* LiMgBN2 in I-4m2, tetragonal, gap: own, wavelength: 589, thickness: 500: r2SCAN with independent particles and r2SCANh's gap difference in optical absorption threshold between polarizations 0.08 eV, optical absorption coefficient α at 589 nm 0.00 per μm, theoretical maximum solar cell efficiency for a film 500 nm thick 0.0 %, ion-clamped dielectric constant within the independent-particle approximation (IPA) 3.04, V-number 35.5
* L10 FePd: r2SCAN+DMFT at 600 K with a fixed double counting, paramagnetic, from the conductivity under 0.5 eV DMFT plasma energy from the partial conductivity sum rule with a cutoff of 0.5 eV 4.60 eV
* SrGeO3 in Pm-3m, (211) surface: r²SCAN ionisation energy 6.52 eV
* Sr3Sc4O9 in R3: r²SCAN energy relative to competing phases 27 meV per atom, cohesive energy (E_coh) 6.48 eV atom⁻¹